Compound & Theory & Remark & Minimum energy thermochemically required for the reaction at 0 K [eV] \\
\hline
SiH$_3$O⁻ formation from AlCl(OSiH$_3$) by gas-phase DEA with loss of neutral AlCl & PBE0-D3(BJ)//ωB97X-D3(BJ) & not checked against measurements & 0.60 \\
gas-phase dissociative ionization e⁻ + InF3(NHMe2) → InF3⁺ + HNMe2 + 2 e⁻ & B2GP-PLYP-D3(BJ)//ωB97X-D3(BJ) & not checked against measurements & 14.89 \\